First-principles data

According to HSE06-D3(BJ) on r2SCAN+rVV10 geometries, an R-type MoS$_2$ homobilayer with AbA BcB stacking (under a vertical pressure of 1 GPa, sites lettered from the bottom, anions in capitals) (remark: not checked against measurements) has an electrostatic potential offset between vacuum plateaus (top minus bottom) of -64.8 mV.
At the rev-vdW-DF2 in Quantum ESPRESSO on VASP's geometries level, an R-type WS$_2$ homobilayer with AbA BcB stacking (sites lettered from the bottom, anions in capitals) (remark: not checked against measurements) shows an electrostatic potential offset between vacuum plateaus (top minus bottom) of -60.6 mV.